Simulation summary

InGaP2 (P3m1), neutral Ga vacancy, 36-atom cell by r2SCAN meta-GGA -> theoretical widest gap in the density of states around EF 1.008 eV, theoretical E_LUMO − E_HOMO 0.000 eV; vs experiment: InGaP2 (phase not stated): band gap 1.83 eV (p-type layer in tandem cell)
Ge2SSe, neutral vacant sulfur site in a sheet, 36-site supercell by DFT-LDA -> theoretical widest gap in the density of states around EF 0.550 eV, theoretical E_LUMO − E_HOMO 0.550 eV
NaLiTa2O6 (R3, #146), molybdenum substitutional on tantalum (site 1 of 2), on 1 of 8 sublattice sites by GGA-PBEsol -> theoretical widest gap in the density of states around EF 2.252 eV, theoretical E_LUMO − E_HOMO 0.000 eV
Al4P3As (Cm), neutral As interstitial, 48-atom cell by WC -> theoretical widest gap in the density of states around EF 0.710 eV, theoretical E_LUMO − E_HOMO 0.000 eV
Al3BN4 (P-42m, #111), neutral aluminum-on-boron antisite, biaxial ε∥ = +2.4% on (001), 32 atoms/cell by PW91 -> theoretical widest gap in the density of states around EF 2.978 eV, theoretical E_LUMO − E_HOMO 2.978 eV
YGa2N3 (P3m1, #156), neutral vacant yttrium site, 24-site supercell by HSE06 hybrid DFT -> theoretical widest gap in the density of states around EF 1.897 eV, theoretical E_LUMO − E_HOMO 1.897 eV, M_tot per cell 1 Bohr magnetons, highest spin moment of any atom 0.210 Bohr magnetons
Cd2ZnSeTe2 (Imm2, #44), copper substitutional on zinc, on 1 of 5 sublattice sites by r2SCAN0 -> theoretical widest gap in the density of states around EF 1.438 eV, theoretical E_LUMO − E_HOMO 0.814 eV, M_tot per cell 1 Bohr magnetons, highest spin moment of any atom 0.095 Bohr magnetons
InGaO3 (P6_3/mmc, #194) by HSEsol -> theoretical widest gap in the density of states around EF 2.853 eV, theoretical E_LUMO − E_HOMO 2.853 eV; vs experiment: InGaO3 (β-Ga2O3 type, C2/m): band gap 3.3 eV (approximate)
SiCO4 (P1, #1), germanium substitutional on carbon (site 1 of 2), on 1 of 4 sublattice sites by HSE06@PBE -> theoretical widest gap in the density of states around EF 7.205 eV, theoretical E_LUMO − E_HOMO 7.205 eV
Zn2PBr, sheet by r2SCAN meta-GGA -> theoretical widest gap in the density of states around EF 0.656 eV, theoretical E_LUMO − E_HOMO 0.656 eV
orthorhombic La2Ti2O7 (Cmc2_1, #36), neutral fluorine at an interstitial site, 44-site supercell by PBE0 (remark: doubtful) -> theoretical widest gap in the density of states around EF 3.162 eV; vs experiment: undoped La2Ti2O7 (monoclinic perovskite, P21): band gap 3.8 eV
GaAlN2 (P3m1, #156), oxygen substitutional on nitrogen (next to 1 Al and 3 Ga), on 1 of 18 sublattice sites by DFT-LDA -> theoretical widest gap in the density of states around EF 2.526 eV, theoretical E_LUMO − E_HOMO 0.000 eV
MgCdS2 (P3m1, #156), neutral magnesium-on-cadmium antisite, 36-site supercell by mBJ -> theoretical widest gap in the density of states around EF 3.423 eV, theoretical E_LUMO − E_HOMO 3.423 eV
SnSi5C6 (P3m1, #156) by GGA-PBEsol -> theoretical widest gap in the density of states around EF 0.664 eV, theoretical E_LUMO − E_HOMO 0.664 eV
pyrargyrite Ag3SbS3 (R3c) by GGA-PBEsol -> theoretical widest gap in the density of states around EF 0.414 eV, theoretical E_LUMO − E_HOMO 0.414 eV; vs experiment: band gap 1.77 eV (single crystal, thermal gap from intrinsic conductivity, conductivity vs temperature)
HfTiGe2O8 (Immm, #71), neutral vacant oxygen site (next to 1 Ge, 1 Hf and 1 Ti), 36-site supercell by PBE0 -> theoretical widest gap in the density of states around EF 3.254 eV, theoretical E_LUMO − E_HOMO 3.254 eV